DFT results

CuIn5Te8 (#111), at 600 K
functional: r²SCAN+rVV10
frequency below which heat is carried in 100 nm grains (50%): 30 cm-1
frequency below which heat is carried in 100 nm grains (90%): 56 cm-1

Ag2NiF4 (Pbam), at 300 K
functional: r²SCAN+U
frequency below which heat is carried in 100 nm grains (50%): 66 cm-1
frequency below which heat is carried in 100 nm grains (90%): 297 cm-1

CoAsO4 (#109), at 600 K
functional: r²SCAN+U
frequency below which heat is carried in 100 nm grains (50%): 155 cm-1
frequency below which heat is carried in 100 nm grains (90%): 362 cm-1

PrPS (#62), at 300 K
functional: r²SCAN
frequency below which heat is carried in 100 nm grains (50%): 76 cm-1
frequency below which heat is carried in 100 nm grains (90%): 154 cm-1

CdBeTe2 (Cm), at 300 K
functional: r²SCAN+rVV10
frequency below which heat is carried in 100 nm grains (50%): 47 cm-1
frequency below which heat is carried in 100 nm grains (90%): 109 cm-1

Sr3Ga3Ge2TaO14 (#150), at 600 K
functional: r²SCAN
frequency below which heat is carried in 100 nm grains (50%): 59 cm-1
frequency below which heat is carried in 100 nm grains (90%): 350 cm-1

Ba3HfV2O9 (#5), at 300 K
functional: r²SCAN+U
frequency below which heat is carried in 100 nm grains (50%): 74 cm-1
frequency below which heat is carried in 100 nm grains (90%): 252 cm-1

copper oxyselenite-II, at 600 K
functional: r²SCAN
frequency below which heat is carried in 100 nm grains (50%): 48 cm-1
frequency below which heat is carried in 100 nm grains (90%): 217 cm-1

SrGa2Se4 (Cccm), at 300 K
functional: r²SCAN+rVV10
frequency below which heat is carried in 100 nm grains (50%): 49 cm-1
frequency below which heat is carried in 100 nm grains (90%): 143 cm-1

AgMgCrF6 (P-31c), at 600 K
functional: r²SCAN+U
frequency below which heat is carried in 100 nm grains (50%): 59 cm-1
frequency below which heat is carried in 100 nm grains (90%): 300 cm-1

Nd2O3 (Ia-3), at 300 K
functional: r²SCAN
frequency below which heat is carried in 100 nm grains (50%): 64 cm-1
frequency below which heat is carried in 100 nm grains (90%): 139 cm-1

CaPdIrO6 (#163), at 600 K
functional: r²SCAN
frequency below which heat is carried in 100 nm grains (50%): 90 cm-1
frequency below which heat is carried in 100 nm grains (90%): 174 cm-1